According to GW (G0W0 from r2SCAN), N substituting for O (site 4 of 8) in Mg3Cd2Zn3O8 [Cm] (1 in 16) has a calculated largest gap near E_F of 1.659 eV and a calculated occupied-unoccupied gap of 1.659 eV.
At the r²SCAN level, sodium on the gallium site (Na_Ga) in B2 CoGa [Pm3̄m] (1 in every 16 substituted) shows a N(E) within ~0.4 eV of E_F of 0.444 states/eV per atom.
At the r²SCAN level, Sc6IrTeSe [P-62c] shows a N(E) within ~0.4 eV of E_F of 0.952 states/eV per atom and a formation energy referenced to the P6̄2m phases of Sc₆IrTe₂ and Sc₆IrSe₂ of 10.09 meV/atom.
According to LDA, Zr substituting for Nb in Ti2NbB4 [Immm] (1 in 5) has a N(E) within ~0.4 eV of E_F of 0.339 states/eV per atom.